Computed values

Ru2Cr [C2/m, #12], (001) plane strained biaxially by +1.2%; r2SCAN; density of states within about 0.2 eV of the Fermi level: 0.986 states/eV per atom; energy relative to the unstrained cell: 6.089 meV/atom; mean in-plane stress, positive in tension: 6.311 GPa
BaMgZn2 [R3m]; r2SCAN; volume: 27.5 Å³/atom
AlMn [Pm-3m, #221], (001) plane strained biaxially by +2.4%; PBEsol; net moment: 0.93 μB/atom
LaCa2PO6 [P2_1/c, #14]; HSE06; calculated band gap: 5.38 eV